First-principles data

1. Nb3B4 (space group Immm): LAK (remark: not checked against measurements) ballistic conductance per unit area across the (111) plane 0.721 ×10¹⁵ S/m², average Sharvin conductance per unit area over all plane orientations 0.705 ×10¹⁵ S/m²
2. ScPtGa (space group Pnma): DFT (PBEsol) (remark: not checked against measurements) ballistic conductance per unit area across the (111) plane 0.597 ×10¹⁵ S/m², average Sharvin conductance per unit area over all plane orientations 0.568 ×10¹⁵ S/m²
3. LuCu2 (space group Imma): RPBE (remark: not checked against measurements) ballistic conductance per unit area across the (111) plane 0.687 ×10¹⁵ S/m², average Sharvin conductance per unit area over all plane orientations 0.614 ×10¹⁵ S/m²
4. monoclinic cobalt monogermanide (space group C2/m): LAK (remark: not checked against measurements) ballistic conductance per unit area across the (111) plane 0.798 ×10¹⁵ S/m², average Sharvin conductance per unit area over all plane orientations 0.619 ×10¹⁵ S/m²